rhombohedral Sb$_{2}$STe$_{2}$ (R3m, rhombohedral) was studied in DFT (LDA), where its minimum optical phonon frequency ω$_{min}$ at the Γ point (imaginary modes negative) equals 54.12 1/cm.
Within PET-OMat-S (machine-learned potential), tetragonal GaSbP$_{2}$ (P$\bar{4}$m2, tetragonal) (keeping the GaAlP$_{2}$ lattice) is found to have a minimum optical phonon frequency ω$_{min}$ at the Γ point (imaginary modes negative) of -93.90 1/cm.